Ag7Cu [Fm-3m], Au substituting for Cu, 1 in 4 | GGA-PBEsol | DOS within ~0.4 eV of EF: 0.273 states/eV per atom
Nb-Rh compound NbRh [P4/mmm, no. 123], antimony replacing rhodium, 1 of 16 replaced | r²SCAN | DOS within ~0.4 eV of EF: 0.759 states/eV per atom
Rb-Hg compound Rb5Hg19 [I4/m, no. 87], neutral rubidium vacancy (17-fold site), periodic cell with 24 atoms | r²SCAN | DOS within ~0.4 eV of EF: 0.319 states/eV per atom
SrLaCu2Sb2 (strontium lanthanum copper antimonide) [P-3m1, no. 164] | optB88-vdW | DOS within ~0.4 eV of EF: 0.397 states/eV per atom
Hf4ZrTiN6 (hafnium zirconium titanium nitride) [P3, no. 143], neutral zirconium-on-hafnium antisite (site 2 of 2), periodic cell with 36 atoms | r²SCAN | DOS within ~0.4 eV of EF: 0.268 states/eV per atom
TaSn2S3Se3 [P3m1, no. 156] | rVV10 | DOS within ~0.4 eV of EF: 0.281 states/eV per atom
Cu3SbTe4 [I-42m, no. 121], zinc replacing copper (site 2 of 2), 1 of 12 replaced | r²SCAN | DOS within ~0.4 eV of EF: 0.359 states/eV per atom
MgV2O4 (magnesium vanadium oxide) [I41/amd, no. 141], manganese replacing vanadium, 1 of 8 replaced | GGA-PBEsol (remark: not the ground state) | DOS within ~0.4 eV of EF: 0.625 states/eV per atom | spin polarization P close to the Fermi level: 72.36 % | M_tot per cell: 17.21 μ_B | largest atomic spin magnetic moment: 3.647 μ_B
Ni-Cu-Al compound Ni3CuAl2 [P4/mmm, no. 123] | BLYP (remark: doubtful: the average over energy may be far from the value at the Fermi level itself, and can even change the other way) | DOS within ~0.4 eV of EF: 0.458 states/eV per atom
Zr-Ag-In compound Zr6AgIn [Pm-3, no. 200], gallium replacing indium, 1 of 4 replaced | DFT-LDA | DOS within ~0.4 eV of EF: 1.007 states/eV per atom
TaTiNb22 [C2/m] | SOGGA11 | DOS within ~0.4 eV of EF: 1.450 states/eV per atom
Ta2WMo2Si3 (tantalum tungsten molybdenum silicide) [C2/c, no. 15], titanium replacing tantalum, 1 of 8 replaced | HSE03 | DOS within ~0.4 eV of EF: 0.402 states/eV per atom
Sc4As3Te [Cmmm, no. 65] | OFR2 | DOS within ~0.4 eV of EF: 0.304 states/eV per atom
Sr-Au-Zn-Al compound Sr2Au3Zn4Al [P-4m2, no. 115] | r²SCAN+SOC | DOS within ~0.4 eV of EF: 0.421 states/eV per atom
Zr6C3O2 [C2/m, no. 12], neutral oxygen vacancy, periodic cell with 33 atoms | HSE | DOS within ~0.4 eV of EF: 0.271 states/eV per atom
Ca-Sc-Cu-Ga compound CaScCu2Ga2 [P-3m1, no. 164], neutral copper vacancy, periodic cell with 36 atoms | HISS | DOS within ~0.4 eV of EF: 0.354 states/eV per atom